Simulation summary

We ran PBEsol on F substituting for O in Ti3SiO (Cmcm) (1 in 6) and found that its substitution energy is 2.38 eV.
We ran r²SCAN on rhombohedral Ga13N2 (No. 166) and found that its elastic constant C33 is 159.0 GPa, its elastic constant C44 is 32.84 GPa, its Poisson's ratio (Hill) is 0.284, its longitudinal acoustic velocity (polycrystalline average) is 4.839 km/s, its transverse sound velocity vt of the polycrystalline aggregate is 2.659 km/s and its Debye temperature derived from elastic moduli is 329.6 K.
We ran LDA on the tetragonal Rb2PdI6 (101) surface (No. 87) (19.0 Å thick) and found that its ionization energy is 5.64 eV.
We ran HSE06 on the Ga_{In}^{0} defect (site 2 of 5) in triclinic In5Ga3As4Sb4 (No. 1) (calculated in a cell of 32 atoms) and found that its calculated HOMO-LUMO gap is 0.026 eV.
We ran r2SCAN+SOC on tetragonal Y2AuAg3 (No. 99) (remark: doubtful: it includes the strain energy of another functional's geometry) and found that its E_form is -0.50 eV per atom.
We ran HSE06 on the cubic GaAlGe (110) surface (No. 216) (6.6 Å thick) (remark: doubtful) and found that its WF is 4.27 eV.
When the Va_{Br}^{0} defect in trigonal KNaTeBr6 (No. 149) (calculated in a cell of 27 atoms) is calculated with r²SCAN, the average outward displacement of the defect's nearest neighbors is 0.126 Å and the maximum atomic displacement in the host lattice is 0.420 Å.
We ran r²SCAN on the hexagonal Sc3Pt3CuGe2 (10-10) surface (No. 189) (17.0 Å thick) and found that its DOS near EF (about ±0.2 eV) is 0.525 states/eV per atom.
We ran r²SCAN on As substituting for O (site 1 of 2) in Sr2AlNbO6 (I4/m) (1 in 24) (remark: doubtful) and found that its substitution energy is 9.48 eV.
We ran SevenNet-0 (machine-learned potential) on the Bi_{Mg} defect in cubic Mg2Ge (site fraction 1/32) and found that its substitution energy is 1.22 eV.
We ran PBEsol on Zn substituting for Si in Mn2Ni3Si (P63/mmc) (1 in 6) and found that its substitution energy is 1.73 eV.
When the N_{i}^{0} defect in cubic Ti4P3 (No. 220) (28-atom cell, P-rich growth conditions) is calculated with r²SCAN, the ΔEf is 1.16 eV.
We ran LDA+U on tetragonal Cd2OSe (No. 122) and found that its calculated HOMO-LUMO gap is 0.000 eV.
We ran HSE06 on Ga substituting for Ge (site 2 of 2) in CdZnGe2As4 (I-4) (1 in 8) and found that its calculated maximum gap around the Fermi energy is 0.755 eV and its calculated HOMO-LUMO gap is 0.000 eV.
When orthorhombic Zr3HfTi2Pd6 (No. 65) is calculated with HSE06, the calculated VBM–CBM gap is 0.00 eV.
When the hexagonal BaPtBi (11-20) surface (No. 194) (9.4 Å thick) is calculated with PET-MAD-S 1.6 (machine-learned potential), the surface energy γ is 0.65 J/m^2.
When rhombohedral Ba2SrZn2Ga2 (No. 166) is calculated with HISS, the calculated VBM–CBM gap is 0.00 eV.
When the hexagonal Ba2AgAuAs2 (11-20) surface (No. 187) (6.8 Å thick) is calculated with r2SCAN+SOC, the electron affinity (EA) is 3.48 eV.
When B substituting for C (next to 6 Ta) in Zr2Ta2MoC5 (Cm) (1 in 15) is calculated with r²SCAN, the substitution energy is 0.04 eV.
When the rhombohedral BaIrRhCu (11-20) surface (No. 160) (6.5 Å thick) is calculated with r²SCAN, the total magnetic moment per atom is 0.22 μ_B/atom.
We ran r2SCAN0 on monoclinic Ca4Zn2Cd2AsP3 (No. 6) and found that its calculated VBM–CBM gap is 2.09 eV.
We ran WC on the Au_{Ag} defect (4-fold site) in tetragonal CaAg5F8 (No. 82) (site fraction 1/10) (remark: doubtful: it includes the strain energy of another functional's geometry) and found that its substitution energy is 1.23 eV.
When Fe4Pt4Ni (I4/mmm) is calculated with r²SCAN, the frequency of the lowest Γ-point optical mode (negative values denote imaginary frequencies) is 62.36 1/cm.
We ran r²SCAN on tetragonal Sc4ZrPd5 (No. 123) and found that its unit-cell parameter a is 3.264 Å and its c-axis lattice parameter is 16.91 Å.